c-Si, substitutional Ir, charge 0, spin 1/2, about C3v symmetry, nucleus: Si with 1 Ir at 2.31 Å and 3 Si at 2.35 to 2.39 Å, 2.31 Å from the atom with the most spin, mean of 3 alike; HSE06; spin density integrated over the atom's Voronoi cell 0.048 electrons; atomic p spin population ρp (PAW sphere) 0.004 electrons; d contribution to the site's PAW-sphere spin magnetisation 0.007 electrons